{"compound": "amorphous indium-gallium oxide (1:5 In:Ga)", "system": "In atom (with a share of the trapped electrons; neighbours O at 2.14, 2.16, 2.29 and 2.41 Å; nearest metal Ga at 2.66 Å; 1.81 Å from the defect) at an O vacancy (charge 0; the missing O was bonded to 1 In and 2 Ga; nearest metals In at 1.8 Å, Ga at 1.8 Å, Ga at 3.0 Å, Ga at 3.1 Å and Ga at 3.5 Å)", "method": "r2SCAN ΔSCF", "remark": "not checked against measurements; a learned potential made the glass", "core-electron binding energy shift ΔCEBE of In 3d from the In mean in the defect-free film [eV]": -0.16}
{"compound": "N/F anion-codoped Pca21 HfO2, N on 1.56% and F on 1.56% of the anion sublattice", "system": "stress-free Hf32O62NF supercell, uniform ferroelectric switching through the tetragonal phase", "method": "HSE06 on r2SCAN+rVV10 geometries", "calculated E_g (at the transition state) [eV]": 5.85}
{"compound": "cubic BN", "space_group": "F-43m", "system": "(Si_B + V_N) complex, charge +1, spin 1/2, about Cs symmetry, nucleus: B with 4 N at 1.56 to 1.57 Å, 2.49 Å from the atom with the most spin, mean of 2 alike", "method": "DFT-HSE06", "remark": "in a test radical the isotropic part was over 25% off the all-electron value", "a_iso(¹¹B) [MHz]": 8.32, "A_dip(¹¹B) (A∥ = A_iso + 2A_dip) [MHz]": 1.34}
{"compound": "bare WC(0001), ending in W", "system": "ordered monolayer of the amine C10H6F17N (R-NH2 → RNH2*, R = 1H,1H,2H,2H-perfluorodecyl), grafting density 2.28 molecules/nm², 1 per simulation cell", "method": "optB88-vdW on rev-vdW-DF2 geometries", "remark": "not checked against measurements; noisy by about 0.05 eV", "work function of the surface without the monolayer [eV]": 5.07}
{"compound": "hydroxylated monoclinic ZrO2(-111), with 4.5 bridging OH per nm²", "system": "I atom (bonded to Si) of intact adsorbed SiH2I2, coverage 0.75 per nm²", "method": "PBEsol ΔSCF on r2SCAN+rVV10 geometries", "remark": "not checked against measurements; at best metastable, as a reacted form is lower; a bond of the surface opens", "I 3d5/2 XPS chemical shift referenced to the I atom bonded to Si in the free SiH2I2 molecule [eV]": -3.28}
{"compound": "tetragonal HfSiO4", "space_group": "I41/amd", "system": "point defect Ar_i", "method": "DFT-HSE06", "remark": "the carriers may be the host's own; a lower state may be missing; the guest may have taken a host atom's site; the host's gap may be too narrow; this method missed its lab check", "(2+/0) transition level above the valence band [eV]": 1.70, "(2+/0) transition level below the conduction band [eV]": 5.55}
{"compound": "gaseous LaCl2(OEt)", "system": "name: dichloro(ethoxo)lanthanum", "method": "binary-encounter-Bethe (BEB) theory on G0W0 levels//ωB97X-D3(BJ)", "remark": "not checked against measurements", "electron-impact ionisation rate coefficient for Maxwellian electrons at kT = 2 eV [m³/s]": 5.2e-16, "electron-impact ionisation rate coefficient for Maxwellian electrons at kT = 3 eV [m³/s]": 4.5e-15, "electron-impact ionisation rate coefficient for Maxwellian electrons at kT = 5 eV [m³/s]": 2.9e-14, "electron-impact ionisation rate coefficient for Maxwellian electrons at kT = 10 eV [m³/s]": 1.5e-13}
{"compound": "additional Bi atom in porous low-k organosilicate (SiCOH) containing two CH3 groups for every three Si", "system": "in the +1 charge state, mean over the most stable site of each cell", "method": "DFT-r2SCAN", "remark": "the glass is a bond-switching model", "atoms-in-molecules (AIM) charge on Bi [e]": 1.15, "net spin magnetization [Bohr magnetons]": 0.7}
{"compound": "(01-12) surface of α-AlF3 at its pentacoordinate site", "system": "ligand transfer F* + Zn(CH3)2 → CH3* + ZnF(CH3), which hands CH3 to a top Al atom (originally bonded to 5 F), cell area 1.92 nm²", "method": "rev-vdW-DF2//r2SCAN+rVV10", "remark": "not checked against measurements", "reactant adsorption energy before reaction (negative means binding) [eV]": -0.86, "ΔE (separated reactants → separated products) [eV]": 1.59, "reaction energy from the separated reactants to the adsorbed products, before desorption [eV]": -0.16, "E_des(product) [eV]": 1.75}
{"compound": "amorphous Ga-Zn oxide (Ga:Zn = 1:1)", "system": "O atom (neighbours Zn at 1.98 Å (which has 4 O), Zn at 1.98 Å (4 O), Zn at 2.01 Å (4 O), Zn at 2.03 Å (4 O); 2.69 Å from the defect) at an O vacancy (charge +2; the missing O was bonded to 1 Ga and 2 Zn; nearest metals Zn at 1.9 Å, Ga at 2.4 Å, Zn at 2.4 Å, Ga at 2.7 Å and Zn at 2.8 Å)", "method": "HSE06 on r2SCAN geometries", "remark": "such values missed their lab check; a learned potential made the glass", "nuclear quadrupole coupling constant C_Q of ¹⁷O [MHz]": -2.21, "η (EFG)": 0.78}
{"compound": "hydroxylated α-Al2O3(0001) surface (15.3 bridging OH nm⁻²)", "system": "reaction O-AlH2(NEtMe2)* + H2O → O-AlH(OH)(NEtMe2)* + H2 (co-reactant's ligand exchange; following O-H* + AlH3(NEtMe2) → O-AlH2(NEtMe2)* + H2; the grafted Al is bonded to one O and one OH of the surface), surface supercell of 1.37 nm²", "method": "RPBE//r2SCAN+rVV10", "remark": "not checked against measurements; other bonds change too", "energy of the separated products relative to the separated reactants [eV]": -0.82, "reaction energy from separated reactants to adsorbed products, before desorption [eV]": -0.80, "energy required to desorb the gaseous product [eV]": -0.02}
{"compound": "amorphous In-Ga-Zn oxide (In:Ga:Zn = 3:2:1)", "system": "In atom (bonded to 6 O at 2.09 to 2.43 Å), defect-free, quenched sample 5", "method": "HSE06 on r2SCAN geometries", "remark": "such values missed their lab check, which had only other elements; a learned potential made the glass", "indium-115 quadrupolar coupling C_Q [MHz]": 219}